Simulation summary

intermetallic Zr₄MnPd in P4/mcc, no. 124 / r2SCAN / elastic modulus c11 138 GPa / elastic modulus c12 103 GPa / elastic modulus c13 79.0 GPa / elastic modulus c33 170 GPa / elastic modulus c44 23.1 GPa / elastic modulus c66 7.9 GPa
Ir3Zn5 in Cmmm / r2SCAN / average Ir Bader charge -0.79 e / average Zn Bader charge 0.47 e
intermetallic La₂Cu₃AuGa₄ in P4̄m2, no. 115 / r2SCAN / computed band gap with SOC 0.00 eV
GeVI₄ in C2/m, no. 12 / r2SCAN+U+rVV10 / formation enthalpy -0.53 eV per atom
potassium gadolinium iron oxide KGdFeO₃ in Cmcm, no. 63 / r2SCAN+U shifted to the HSE06 gap / refractive index along the a axis at 589 nm 1.95 / index of refraction for b-polarized light (589 nm) 1.85 / refractive index nc at 589 nm 1.97
francium nickel cobalt fluoride FrNiCoF₆ in Imma, no. 74 / r2SCAN+U / Ni spin moment magnitude (with SOC) 1.71 μB / Co spin moment magnitude (with SOC) 3.13 μB / net spin magnetisation including spin-orbit coupling 2.00 μB per formula unit
C₁₀H₁₃N₅OS in C2, no. 5 / r2SCAN+rVV10 shifted to the HSE06 gap / static index of refraction (electronic only) 1.81 / high-frequency dielectric constant 3.27 / refractive index at 589 nm 1.86 / long-wavelength birefringence 0.349 / birefringence Δn at 589 nm 0.399 / Abbe's number 22
cesium cobalt oxide Cs₃CoO₄ in Pnma, no. 62 / r2SCAN+U / E above hull 37 meV/atom / D_calc 4.87 g/cm3
sodium terbium bismuth sulfide Na₄Tb₃BiS₈ in R3̄m, no. 166 / r2SCAN / me* (DOS) 1.1 mₑ / effective density of states in the conduction band at 300 K 3e+19 cm⁻³ / energy offset of the second conduction band from the first 0.00 eV / effective mass (holes) 1.3 mₑ / hole DOS effective mass 5.4 mₑ / Nv at 300 K 3.1e+20 cm⁻³
silver gold sulfide AgAuS in P2₁/m, no. 11 / r2SCAN+rVV10 / elastic modulus c46 -3.2 GPa
MgMnO3 in Pnma / r2SCAN+U / principal EFG component Vzz at the Mg site -1.48 ×10²¹ V/m² / magnesium electric field gradient (EFG) asymmetry parameter 0.71 / absolute value of eQV_zz/h at the magnesium nucleus 7.12 MHz / position of the highest-frequency peak in the magnesium NQR spectrum 1.98 MHz / principal EFG component Vzz at the Mn site 1.56 ×10²¹ V/m² / manganese electric field gradient (EFG) asymmetry parameter 0.37
intermetallic Sc₂Fe₃Ru in R3̄m, no. 166 / r2SCAN / free-carrier plasma energy without interband screening 3.36 eV / minimum Drude plasma frequency over polarization directions 3.06 eV / energy of the lowest plasmon mode 9.35 eV / plasmonic quality factor −ε1/ε2 at 633 nm 0.27 / solar-weighted absorptance of an optically thick sample 40 % / daylight transmission at 10 nm thickness 21 %
Co₂(TeO₃)Cl₂ in P2₁/m, no. 11 / r2SCAN+U+rVV10 / formation enthalpy -1.18 eV per atom
SrYIn2 in P4/mmm / r2SCAN / avg. Bader vol. (Sr) 21.6 Å3 / avg. Bader vol. (Y) 18.9 Å3 / avg. Bader vol. (In) 39.2 Å3
intermetallic Y₂AuSn in Amm2, no. 38 / r2SCAN / density of states at the Fermi energy 0.35 per eV per atom
GdSeF in P4/nmm / r2SCAN / me* (∥ ab) 0.38 mₑ / electron effective mass along the c axis 1.2 mₑ
BaRuAgP in P4/nmm / r2SCAN / computed bandgap 0.00 eV
Na3AlP2 in Ibam / r2SCAN / number of 3p electrons per aluminum atom in filled states 1.9 / number of 3p electrons per phosphorus atom in filled states 4.4 / DOS-weighted average of E − E_VBM over occupied P 3p states -1.58 eV
intermetallic La₄YAg₅ in P4/mmm, no. 123 / r2SCAN / ħω_p 4.46 eV / √⟨v_F²⟩ 5.35 ×10⁵ m/s / ρ0λ product 13.8 ×10⁻¹⁶ Ω m² / min. plasma freq. 3.71 eV / maximum plasma frequency 4.79 eV / resistivity–mean free path product along the best axis 12.1 ×10⁻¹⁶ Ω m²
manganese nickel phosphide MnNiP₄ in P2/m, no. 10 / r2SCAN / average Mn Bader charge 0.54 e / average Ni Bader charge 0.22 e / average P Bader charge -0.19 e
BiGe₅Te₄ in I4/mmm, no. 139 / r2SCAN+rVV10 / avg. Bader vol. (Ge) 20.6 Å3 / avg. Bader vol. (Bi) 29.8 Å3 / avg. Bader vol. (Te) 31.9 Å3
intermetallic Ca₂Au₃Ga₄Bi in P4̄m2, no. 115 / r2SCAN / interband ε2 at 3 eV 14 / interband ε2 at 5 eV 5.2
potassium copper manganese sulfide K₂CuMnS₄ in Fddd, no. 70 / r2SCAN shifted to the HSE06 gap / refractive index along the a axis at 589 nm 1.85 / index of refraction for b-polarized light (589 nm) 2.18 / refractive index nc at 589 nm 2.21
lead titanium sulfide PbTi₄S₈ in R3̄m, no. 166 / r2SCAN / ħω_p 2.12 eV / √⟨v_F²⟩ 2.86 ×10⁵ m/s / ρ0λ product 32.7 ×10⁻¹⁶ Ω m² / min. plasma freq. 0.54 eV / maximum plasma frequency 2.57 eV / resistivity–mean free path product along the best axis 22.3 ×10⁻¹⁶ Ω m²